Q: What does HSE06 with spin-orbit coupling give for dicalcium plumbide [Fm3̄m, no. 225]?
A: The HSE06 direct–fundamental gap difference including SOC is 0.20 eV and the HSE06 band gap reduction due to spin-orbit coupling is 0.35 eV.

Q: What does HSE06 with spin-orbit coupling give for MoSI [F-43m]?
A: The HSE06 direct–fundamental gap difference including SOC is 0.19 eV and the HSE06 band gap reduction due to spin-orbit coupling is 0.06 eV.

Task: estimate the HSE06 with spin-orbit coupling result for half-Heusler lithium zinc arsenide [F4̄3m, no. 216].
Answer: HSE06 direct–fundamental gap difference including SOC 0.06 eV and HSE06 band gap reduction due to spin-orbit coupling 0.11 eV

Task: estimate the HSE06 with spin-orbit coupling result for MgCd₂S₃ (magnesium cadmium sulfide) [Cmc2₁, no. 36].
Answer: HSE06 direct–fundamental gap difference including SOC 0.00 eV and HSE06 band gap reduction due to spin-orbit coupling 0.02 eV

Q: What does HSE06 with spin-orbit coupling give for RaIBr [Pnma]?
A: The HSE06 direct–fundamental gap difference including SOC is 0.00 eV and the HSE06 band gap reduction due to spin-orbit coupling is 0.32 eV.

Task: estimate the HSE06 with spin-orbit coupling result for matlockite-type bismuth oxyiodide.
Answer: HSE06 direct–fundamental gap difference including SOC 0.07 eV and HSE06 band gap reduction due to spin-orbit coupling 0.44 eV

Q: What does HSE06 with spin-orbit coupling give for Rb₂TlAlF₆ (rubidium thallium aluminum fluoride) [F4̄3m, no. 216]?
A: The HSE06 direct–fundamental gap difference including SOC is 0.00 eV and the HSE06 band gap reduction due to spin-orbit coupling is 0.53 eV.

Q: What does HSE06 with spin-orbit coupling give for NaNpGeO6 [P312]?
A: The HSE06 direct–fundamental gap difference including SOC is 0.02 eV and the HSE06 band gap reduction due to spin-orbit coupling is 0.26 eV.

Task: estimate the HSE06 with spin-orbit coupling result for CsIrS₂ (cesium iridium sulfide) [R3̄m, no. 166].
Answer: HSE06 direct–fundamental gap difference including SOC 0.19 eV and HSE06 band gap reduction due to spin-orbit coupling -0.02 eV

Q: What does HSE06 with spin-orbit coupling give for CaCu₂S₂ (calcium copper sulfide) [P3̄m1, no. 164]?
A: The HSE06 direct–fundamental gap difference including SOC is 0.00 eV and the HSE06 band gap reduction due to spin-orbit coupling is 0.01 eV.

Task: estimate the HSE06 with spin-orbit coupling result for Sr₃SbBr₃ [Pm3̄m, no. 221].
Answer: HSE06 direct–fundamental gap difference including SOC 0.00 eV and HSE06 band gap reduction due to spin-orbit coupling 0.17 eV

Q: What does HSE06 with spin-orbit coupling give for Li₂MgSnS₄ (lithium magnesium tin sulfide) [P2₁/c, no. 14]?
A: The HSE06 direct–fundamental gap difference including SOC is 0.00 eV and the HSE06 band gap reduction due to spin-orbit coupling is 0.00 eV.